NaBiTi2O6 in C2/m, no. 12, +1% biaxial strain in the (100) plane
functional: r2SCAN
longest center-to-vertex distance in the Bi coordination polyhedron: 2.375 angstrom
lattice strain perpendicular to the (100) planes: -0.849 %

Ba2BiTaO6 in C2/m, no. 12, +1% biaxial strain in the (001) plane
functional: PBEsol
longest center-to-vertex distance in the Bi coordination polyhedron: 2.351 angstrom
lattice strain perpendicular to the (001) planes: -0.976 %